Calculated properties

A nearest-neighbor $\mathrm{Ca_{Ga}}$–$\mathrm{C_{O}}$ pair in β-Ga$_{2}$O$_{3}$ in C2/m (charge 0, spin 1/2, on the O site with 3 Ga at a mean 1.91 Å and the Ga site with 6 O at a mean 2.00 Å, about C1 symmetry, nucleus: O with 1 C at 1.42 Å and 2 Ga at 1.91 to 2.18 Å, 1.42 Å from the atom with the most spin) was studied in r²SCAN on HSE06 geometries (remark: in a test radical the isotropic part was over 25% off the all-electron value), where its isotropic hyperfine interaction with the oxygen-17 nucleus equals -29.4 MHz and its uniaxial hyperfine constant b of the oxygen-17 nucleus (A∥ = a + 2b) equals -22.6 MHz.